Calculated properties

intermetallic Ca₃Hg₂ (space group P4/mbm)
functional: DFT (r2SCAN)
mean net atomic charge of Ca from Bader analysis: 1.25 e
mean net atomic charge of Hg from Bader analysis: -1.87 e

intermetallic YScCo₂Al (space group Imm2)
functional: DFT (r2SCAN)
Curie-Weiss temperature θCW: 430 K

Y₃Cu₄As₄O₂ (space group I4/mmm)
functional: DFT (r2SCAN)
absolute value of the nuclear quadrupole coupling constant of oxygen: 0.532 MHz
position of the highest-frequency peak in the oxygen NQR spectrum: 0.160 MHz

RbRuHCl₆ (space group P1̄)
functional: r2SCAN+rVV10
magnetization M: 0.00 μB/atom

intermetallic Ca₂Ag₉In (space group R3̄m)
functional: DFT (r2SCAN)
intraband plasma frequency: 4.89 eV
Fermi velocity vF (rms): 7.99 ×10⁵ m/s
product of resistivity and mean free path: 17.3 ×10⁻¹⁶ Ω m²
ħω_p,min: 4.81 eV
highest plasma frequency ωp in any direction: 5.04 eV
ρλ product along the best axis: 17.2 ×10⁻¹⁶ Ω m²

intermetallic HfNi₄Ag (space group F4̄3m)
functional: DFT (r2SCAN)
absorption cross section per unit volume of a small sphere in water from 400 to 700 nm: 17 μm²/μm³
absorption cross section per unit volume of a small sphere in water from 700 to 1350 nm: 3.7 μm²/μm³

intermetallic Mg₄PtSn₃ (space group P4/mmm)
functional: DFT (r2SCAN)
N(EF) with SOC: 0.36 per eV per atom

intermetallic Pt₂ZnAl (space group I4/mmm)
functional: DFT (r2SCAN)
wavelength of the reflectance dip: 490 nm
dip reflectance: 40 %

intermetallic Sc₂PtGa₂ (space group P4/mbm)
functional: DFT (r2SCAN)
mean ε2 over 800–2500 nm (interband only, no Drude term): 27

intermetallic Rh₃Ir₂Pt (space group P4/mmm)
functional: DFT (r2SCAN)
average Bader volume of Rh: 13.1 Å³
average Bader volume of Ir: 14.8 Å³
average Bader volume of Pt: 15.8 Å³

KLaGeS4 (space group P21)
functional: r2SCAN+rVV10
mh* along b: 0.29 m_e
effective hole mass along a direction 3° from the a axis: 3.8 m_e
valence-band hole effective mass at an angle of 3° to the reciprocal axis c*: 27 m_e

radium cerium oxide (RaCeO₃) (space group Imma)
functional: r2SCAN shifted to the HSE06 gap + spin-orbit coupling
threshold energy for direct absorption of 1 per micrometer: 4.27 eV
theoretical offset of the absorption onset above the band gap: 0.45 eV
threshold energy for direct absorption of 10 per micrometer: 4.56 eV
direct optical absorption coefficient α at λ = 589 nm: 0.00 per μm
photovoltaic efficiency limit of a 0.5 μm film from direct optical transitions: 0.0 %

sodium manganese chromium chloride (NaMnCrCl₆) (space group P3̄1c)
functional: r2SCAN+U
average volume per atom: 23.4 A^3/atom

copper zinc gold fluoride (CuZnAuF₆) (space group C2/c)
functional: r2SCAN shifted to the HSE06 gap
real part of the refractive index at 589 nm with the electric field 23° off the a axis: 1.67
n (λ = 589 nm, E at 28° to c): 1.89
b-axis refractive index at 589 nm: 1.92

ScFe₂B₂C (space group I4/mmm)
functional: DFT (r2SCAN)
mean net atomic charge of Sc from Bader analysis: 1.77 e
mean net atomic charge of Fe from Bader analysis: 0.18 e
mean net atomic charge of B from Bader analysis: 0.25 e
mean net atomic charge of C from Bader analysis: -2.63 e

potassium beryllium oxide (K₁₀Be₄O₉) (space group P1̄)
functional: DFT (r2SCAN)
average volume per atom: 16.1 A^3/atom